DFT results

formula & case & method & remark & segregation energy from the film's middle (negative if favorable) [eV per Ti] \\
\hline
a free-standing (001) film of 6 cation layers cut from monoclinic (P21/c) HfO2 & 2×1 cell, bare, doped with 1 Ti for Hf per 53 Å² cell, dopants in the second cation layer & r2SCAN on r2SCAN+rVV10 geometries & the same calculation in r2SCAN+rVV10 missed its lab check & -0.153 \\
free-standing (001) slab of polar orthorhombic (Pca21) ZrO₂ with 6 cation layers & titanium substituted for zirconium in the surface cation layer on the negative polar side, 1 per 53 Å² (1×2) cell, each cell with 2 OH⁻ added on the positive side and 2 H⁺ on the negative, polar axis along c & one-shot HSE06 on r2SCAN+rVV10 orbitals and geometries & the same calculation in r2SCAN+rVV10 missed its lab check & -0.686 \\